YCo2Si2 (I4/mmm) ((100) top surface, current in that plane and perpendicular to [010], single crystal with fully diffuse surfaces) was studied in r²SCAN + a Boltzmann size-effect model (remark: not checked against measurements; its bulk resistivity comes from a calculation that missed its lab check), where its square-wire resistivity at 295 K (5 nm wide) equals 23.0 μΩ cm, its square-wire resistivity at 295 K (10 nm wide) equals 15.5 μΩ cm and its square-wire resistivity at 295 K (20 nm wide) equals 11.6 μΩ cm. YRu2Si2 (No. 139) (orientation-averaged, single crystal, diffuse surface scattering (p = 0)) was studied in r²SCAN with spin–orbit coupling + a Boltzmann size-effect model (remark: not checked against measurements; its bulk resistivity comes from a calculation that missed its lab check), where its square-wire resistivity at 295 K (5 nm wide) equals 43.6 μΩ cm, its square-wire resistivity at 295 K (10 nm wide) equals 29.5 μΩ cm, its square-wire resistivity at 295 K (20 nm wide) equals 22.5 μΩ cm and its square-wire resistivity at 295 K (50 nm wide) equals 18.5 μΩ cm. Within r²SCAN + a Boltzmann size-effect model, Ta3AlC2 MAX phase (orientation-averaged, single crystal, diffuse surface scattering (p = 0)) (remark: not checked against measurements; its bulk resistivity comes from a calculation that missed its lab check) is found to have a square-wire resistivity at 295 K (5 nm wide) of 182 μΩ cm, a square-wire resistivity at 295 K (10 nm wide) of 106 μΩ cm, a square-wire resistivity at 295 K (20 nm wide) of 66.5 μΩ cm and a square-wire resistivity at 295 K (50 nm wide) of 42.4 μΩ cm. Within RPBE + a Boltzmann size-effect model, Ru2Si (No. 62) (orientation-averaged, single crystal, diffuse surface scattering (p = 0)) (remark: not checked against measurements; its bulk resistivity comes from a calculation that missed its lab check) is found to have a square-wire resistivity at 295 K (5 nm wide) of 73.7 μΩ cm, a square-wire resistivity at 295 K (10 nm wide) of 59.7 μΩ cm, a square-wire resistivity at 295 K (20 nm wide) of 52.9 μΩ cm and a square-wire resistivity at 295 K (50 nm wide) of 49.0 μΩ cm. Within r²SCAN + a Boltzmann size-effect model, LiAg2Ge (No. 225) ((001) single crystal, in-plane transport perpendicular to [110], fully diffuse surface scattering (p = 0)) (remark: not checked against measurements; its bulk resistivity comes from a calculation that missed its lab check; the phonons aren't converged) is found to have a square-wire resistivity at 295 K (5 nm wide) of 36.8 μΩ cm, a square-wire resistivity at 295 K (10 nm wide) of 24.6 μΩ cm and a square-wire resistivity at 295 K (20 nm wide) of 18.6 μΩ cm. Within r²SCAN + a Boltzmann size-effect model, Ru2B3 (P63/mmc) ((0001) top surface, current in that plane and perpendicular to [11-20], single crystal with fully diffuse surfaces) (remark: not checked against measurements; its bulk resistivity comes from a calculation that missed its lab check) is found to have a square-wire resistivity at 295 K (5 nm wide) of 28.9 μΩ cm, a square-wire resistivity at 295 K (10 nm wide) of 16.4 μΩ cm and a square-wire resistivity at 295 K (20 nm wide) of 10.1 μΩ cm. CaZn5 (No. 191) ((11-20) single crystal, transport along [0001], fully diffuse surface scattering (p = 0)) was studied in r²SCAN + a Boltzmann size-effect model (remark: not checked against measurements; its bulk resistivity comes from a calculation that missed its lab check), where its square-wire resistivity at 295 K (5 nm wide) equals 21.1 μΩ cm, its square-wire resistivity at 295 K (10 nm wide) equals 15.3 μΩ cm and its square-wire resistivity at 295 K (20 nm wide) equals 12.2 μΩ cm. Within r²SCAN + a Boltzmann size-effect model, face-centered cubic Au ((001) single crystal, in-plane transport perpendicular to [110], fully diffuse surface scattering (p = 0)) (remark: not checked against measurements) is found to have a square-wire resistivity at 295 K (5 nm wide) of 14.9 μΩ cm, a square-wire resistivity at 295 K (10 nm wide) of 9.33 μΩ cm and a square-wire resistivity at 295 K (20 nm wide) of 6.29 μΩ cm. Within r²SCAN + a Boltzmann size-effect model, SnP (No. 107) ((100) single crystal, transport along [010], fully diffuse surface scattering (p = 0)) (remark: not checked against measurements; its bulk resistivity comes from a calculation that missed its lab check) is found to have a square-wire resistivity at 295 K (5 nm wide) of 23.6 μΩ cm, a square-wire resistivity at 295 K (10 nm wide) of 14.7 μΩ cm and a square-wire resistivity at 295 K (20 nm wide) of 10.2 μΩ cm. Within r²SCAN + a Boltzmann size-effect model, B2 ScAl (No. 221) ((111) single crystal, in-plane transport perpendicular to [10-1], fully diffuse surface scattering (p = 0)) (remark: not checked against measurements; its bulk resistivity comes from a calculation that missed its lab check) is found to have a square-wire resistivity at 295 K (5 nm wide) of 53.6 μΩ cm, a square-wire resistivity at 295 K (10 nm wide) of 33.7 μΩ cm and a square-wire resistivity at 295 K (20 nm wide) of 23.7 μΩ cm. Within PBEsol + a Boltzmann size-effect model, L21 Cu2ScAl (orientation-averaged, single crystal, diffuse surface scattering (p = 0)) (remark: not checked against measurements; its bulk resistivity comes from a calculation that missed its lab check) is found to have a square-wire resistivity at 295 K (5 nm wide) of 38.9 μΩ cm, a square-wire resistivity at 295 K (10 nm wide) of 26.1 μΩ cm, a square-wire resistivity at 295 K (20 nm wide) of 19.7 μΩ cm and a square-wire resistivity at 295 K (50 nm wide) of 15.9 μΩ cm. Within r²SCAN + a Boltzmann size-effect model, MoIr3 (No. 194) ((10-10) single crystal, transport along [0001], fully diffuse surface scattering (p = 0)) (remark: not checked against measurements; its bulk resistivity comes from a calculation that missed its lab check) is found to have a square-wire resistivity at 295 K (5 nm wide) of 25.4 μΩ cm, a square-wire resistivity at 295 K (10 nm wide) of 20.1 μΩ cm and a square-wire resistivity at 295 K (20 nm wide) of 17.3 μΩ cm.